First-principles data

| Compound | Space group | System | Functional | Remark | Surface energy γ [J/m²] |
|---|---|---|---|---|---|
| SnAsN3 | P21, #4 | (100) slab | DFT-r2SCAN | - | 0.95 |
| Zr2Ga3 | Fdd2, #43 | (151) slab | r2SCAN+rVV10 | - | 1.89 |
| Sc2Rh3In | P-3m1, #164 | (11-21) slab | DFT-r2SCAN | - | 1.81 |
| Ca3SnH2 | Cmcm, #63 | (130) slab | DFT-r2SCAN | - | 0.78 |
| Na2InBi5 | I4/mmm, #139 | (310) slab | r2SCAN+rVV10 | - | 0.44 |
| LiMg3Ga3 | Cmcm, #63 | (010) slab | DFT-r2SCAN | - | 0.69 |
| Pt8In2As | P4/mmm | (113) surface | DFT-r2SCAN | - | 1.39 |
| Cu2MgSiTe4 | I-42m, #121 | (001) slab | DFT-r2SCAN | - | 0.32 |
| Hf2Sn | Pnma, #62 | (101) slab | DFT-r2SCAN | - | 1.71 |
| BeHgGe2As4 | I-4 | (121) surface | DFT-r2SCAN | - | 0.58 |
| Ca2Zn3Al6 | P-62m, #189 | (20-21) slab | DFT-r2SCAN | - | 1.07 |
| AgBe2GaS4 | I-42m, #121 | (102) slab | DFT-r2SCAN | - | 0.46 |
| scandium trihydroxide | R-3, #148 | (13-41) slab | DFT-r2SCAN | - | 1.01 |
| MgHgZn2S4 | I-42m | (102) surface | r2SCAN+rVV10 | - | 0.60 |
| BiMg2FeO6 | R3, #146 | (2-1-13) slab | DFT-r2SCAN | may be polar | 0.96 |
| orthorhombic CaZrO3 | Pnma | (010) surface | r2SCAN+rVV10 | - | 1.49 |
| B4C | Cm | (10-1) surface | DFT-r2SCAN | may be polar | 3.49 |
| Sr2Cd15Sn2 | R-3m, #166 | (01-12) slab | DFT-r2SCAN | - | 0.65 |
| orthorhombic strontium dihydride | - | (102) slab | r2SCAN+rVV10 | - | 0.61 |
| Cu2GeSeS2 | Imm2, #44 | (101) slab | DFT-r2SCAN | - | 0.40 |
| ordered SrSe0.25S0.75 | Pm-3m, #221 | (310) slab | DFT-r2SCAN | - | 0.63 |
| Ru5Si3 | Pbam, #55 | (001) slab | DFT-r2SCAN | - | 2.27 |
| elemental sulfur | Pnnm, #58 | (103) slab | r2SCAN+rVV10 | - | 0.15 |
| Sc2Ti2N3 | R-3m, #166 | (10-17) slab | DFT-r2SCAN | - | 1.51 |